Computed values

Crystal  Space group  System  Theory  Remark  Result
intermetallic Sc2Nb4Zn  I4/mmm  -  PBEsol  -  theoretical band gap 0.00 eV
Ba1 La1 N3 Nb2 O3  Pc  -  HSE06  -  volume 13.8 Å³/atom
cubic cadmium indium sulfide  -  -  Meep, on r2SCAN with the gap of HSE06  -  efficiency of a flat lens's zone at 633 nm 67 %
Ca1 Ge2 Hf1 S6  R3  -  r²SCAN  -  magnetic moment 0.00 μB/atom
intermetallic Ba2SnBi2  Immm  -  r2SCAN+rVV10  -  magnetic moment 0.00 μB/atom
Ca2FeMo3O12 (calcium iron molybdenum oxide)  C2/c  -  r2SCAN+U  -  volume 12.3 Å³/atom
Cu7 Ni4 O14 Ti2 V1  C2/m  -  r²SCAN  the magnetic order is undecided  magnetic moment 0.29 μB/atom
Al1 As4 Cu1 Si2  I-4  (001) slab  r²SCAN  may be polar  surface energy 0.96 J/m2
MgPd3B  P213  -  a learned potential, on a structure that the potential relaxed and DFT didn't  -  volume by a learned potential, on a structure that it relaxed and DFT didn't 15.04 Å³ per atom; formation energy by a learned potential, on a structure that it relaxed and DFT didn't -0.361 eV per atom; energy above rivals by a learned potential, on a structure that it relaxed and DFT didn't 197 meV per atom
Ga2 P1 Se1  P63mc  -  r2SCAN+rVV10  -  magnetic moment 0.00 μB/atom
Y3InRh4O12 (yttrium indium rhodium oxide)  R3  -  r²SCAN  -  formation energy -2.11 eV/atom
Zn2Ge5N8  P-42m  (102) surface  r²SCAN  -  surface energy 1.94 J/m2
intermetallic V6ReFe3  R-3m  -  r²SCAN  -  volume 12.8 Å³/atom
YTiRuO6 (yttrium titanium ruthenium oxide)  Pmn21  -  r²SCAN  -  density 5.42 g/cm³; energy above competing phases -24 meV/atom; cohesive energy 6.24 eV/atom
pyrite-type zinc diselenide  -  -  r²SCAN  -  shear modulus 30 GPa; Young's modulus 79 GPa
orthorhombic YF3  Pnma  (111) surface  r²SCAN  -  surface energy 0.79 J/m2